r2SCAN run on CdThNAs [R-3m, No. 166], uniaxially strained by +1.5% along [11-20], zero transverse strain finished: strain energy = 2.318 meV per atom, uniaxial tensile stress (negative in compression) = 2.326 GPa
r2SCAN run on Ti3Mo2WB6 [C2] (remark: without LO-TO splitting) finished: highest-frequency Γ mode without LO–TO splitting = 723 cm⁻¹